AlN:Si with compensating cation vacancies, layered hexagonal with the layers fixed flat, cation-site fractions 6.25% Si and 2.08% vacant, cell and ions relaxed to zero stress, single Al44Si3N48 SQS cell
functional: r²SCAN+rVV10
ECN of Al: 4.6
average length of bonds to Al: 1.938 Å
ECN of Si: 4.2
average length of bonds to Si: 1.816 Å
ECN of N: 4.5
average length of bonds to N: 1.929 Å

aminated monoclinic HfO2(001), with 3.8 bridging NH2 and 3.8 bridging OH per nm², reaction aniline → NHPh* + H* (by N-H scission), 1.06 nm² cell, gas at 10 Pa
functional: transition-state theory on ωB97M-V//r²SCAN+rVV10
remark: r2SCAN+rVV10 missed its lab check on sticking probabilities; the product can fall back, so it assumes a further step that takes 1 s; the slab has a lower form; with estimated vibrations
log10 of the net rate per site in s⁻¹ at 150 °C, ignoring competing reactions: -8.1
log10 of the net rate per site in s⁻¹ at 250 °C, ignoring competing reactions: -9.2
log10 of the net rate per site in s⁻¹ at 350 °C, ignoring competing reactions: -9.9
log10 of the net rate per site in s⁻¹ at 450 °C, ignoring competing reactions: -10.4

rs-GaN with 8.33 cation% Sb, cell and ions relaxed to zero stress, single Ga44Sb4N48 SQS cell
functional: GGA-PBEsol
remark: not checked against measurements
a-axis lattice parameter: 4.299 Å

the gas-phase ion-pair formation e⁻ + CF3OH → CF3⁺ + OH⁻ + e⁻, parent molecule: trifluoromethanol
functional: CCSD(T)//ωB97X-D3(BJ)
remark: not checked against measurements
thermodynamic threshold (T = 0 K): 12.13 eV

cyclo[CH(SiI2)CHCHCHCH] adsorbed on Si-terminated ZrSi2(021) (axes c < a < b)
functional: rev-vdW-DF2
remark: some starts fell apart, so it may be short-lived
d_min(I–Zr), adsorbate I to surface Zr: 3.28 Å
shortest Si(adsorbate)–Si(surface) bond length: 2.29 Å
d_min(C–Si), adsorbate C to surface Si: 1.96 Å
d_min(C–Zr), adsorbate C to surface Zr: 2.64 Å
length of the longest I-Si bond within the adsorbed species: 2.55 Å
d(Si–C) in the adsorbate: 1.91 Å

bare (110) face of molybdenum, reaction HfCp(OMe)3 → C8H13HfO3* + H* (by C-H scission; HfCp(OMe)3 = (cyclopentadienyl)trimethoxohafnium), 1.12 nm² periodic slab model
functional: r²SCAN+rVV10
C–H separation at the saddle point for the bond that breaks: 1.39 Å
lower limit on the imaginary-mode wavenumber at the TS: 773 cm^-1
zero-point correction to the TS energy referenced to the separated reactants: -0.25 eV

CpRh(CO)2/purge/SiH3Cl/purge sequence for thermal RhSi ALD on MnP-structured RhSi(011) with Si termination (cell axes b < a < c), doses: 10 Pa for 2 s then 100 Pa for 10 s, with 5 s purges
functional: a mean-field microkinetic model on r²SCAN+rVV10//rev-vdW-DF2 (worse than guessing on published processes)
remark: this model missed its lab check; the model has no sink for the precursor's carbon, so any that stays limits growth; some by-products' volatility is assumed; self-limited growth, with solid SiC favoured
net Rh gain per ALD cycle at a substrate temperature of 300 °C: 0.18 atoms/nm²
net Si gain per ALD cycle at a substrate temperature of 300 °C: 0.24 atoms/nm²

amorphous InGaZnO4, O atom (bonded to 2 Ga and 1 Zn; 3.97 Å from the defect) at an O vacancy holding one H (charge -1; as H on metal; the missing O was bonded to 1 In and 3 Ga; nearest metals Ga at 2.0 Å, Ga at 2.2 Å, Ga at 2.5 Å, In at 2.5 Å and In at 2.9 Å)
functional: r²SCAN
remark: such values missed their lab check; a learned potential made the glass; metals trap two of the electrons, and in HSE06 such forms are almost never as stable as charge +1
¹⁷O quadrupolar coupling constant C_Q: 4.74 MHz
η (EFG): 0.73

H2S adsorbed on bare zinc-blende ZnS(110), molecular adsorption, coverage 0.82 nm⁻²
functional: r²SCAN+rVV10
d_min(S_ads-Zn_surf): 2.46 Å
minimum H···S distance of the S–H···S hydrogen bonds donated by the adsorbate: 2.46 Å
largest change in S–H bond distance upon adsorption: 0.019 Å

N vacancy near the interface of Si3N4 deposited on the polar faces of GaN, 6.0 Å into the GaN from interface 2, the N face, (000-1), of GaN against Si3N4, total charge +2, reaction: H in the N vacancy → the vacancy + H on a nearby anion
functional: HISS + transition-state theory with a kT/h prefactor
remark: one path at one site in one model; not checked against measurements
log10 of the zero-point-energy-corrected forward reaction frequency in Hz (s⁻¹) at 125 °C: -20.5
log10 of the zero-point-energy-corrected forward reaction frequency in Hz (s⁻¹) at 400 °C: -6.6

strained Si0.75Ge0.25(001)-(2×1):H, lattice-matched in plane to Si (−1.0%), with the reaction site excluded from the H coverage, reaction B2H6(g) → BH3* + BH3(g) (dissociative adsorption) at the two atoms of one dimer (bare Si and bare Si), 2.36 nm² simulation cell
functional: r²SCAN+rVV10
remark: one random arrangement of the alloy
ZPE shift of the initial-state adsorption energy (before reaction): 0.02 eV
zero-point correction to ΔE_rxn, from the separated reactants to the separated products: -0.18 eV

clean α-Al2O3(0001), surface Al atom (bonded to 3 O, and to F of the adsorbate; 0.4 Å above the adsorbate-free surface's top heavy atom) beside intact adsorbed SiF4, surface coverage 0.73 nm⁻²
functional: HSE06 ΔSCF on r²SCAN+rVV10 geometries
remark: its lab check passed, but had no case like this; partly dissociated, with a bond stretched by over 18%; its calibration, in a metal, may not carry over; a bond of the surface opens
Al 2p3/2 core-electron binding energy (CEBE) from the adsorbate-free substrate's vacuum level on a scale anchored to one measured line: 79.43 eV

4H-CSi, boron substitutional on silicon paired with a carbon self-interstitial, 4H polytype, charge +1, Cs symmetry, local vibrational mode: the 3rd highest of 5
functional: r²SCAN
Δω_harm (¹¹B→¹⁰B at defect B): 26.5 cm^-1

the gas-phase dissociative electron attachment e⁻ + Al(MeCp)Me → Al(MeCp) + CH3⁻
functional: ωB97M-V//ωB97X-D3(BJ)
remark: not checked against measurements
thermodynamic threshold (T = 0 K): 0.90 eV

gas-phase dissociative electron attachment e⁻ + GeMe3(SiMe3) → GeMe2(SiMe3)⁻ + CH3
functional: B2GP-PLYP-D3(BJ)//ωB97X-D3(BJ)
remark: not checked against measurements
thermodynamic threshold (T = 0 K): 1.93 eV

gas-phase dissociation ZnCl2(C2H4)⁺ (in loosely held pieces) → ZnCl(C2H4) + Cl⁺
functional: ωB97M-V//ωB97X-D3(BJ)
remark: not checked against measurements; DFT may falsely share the charge between the ion's pieces
energy of dissociation at 0 K: 7.42 eV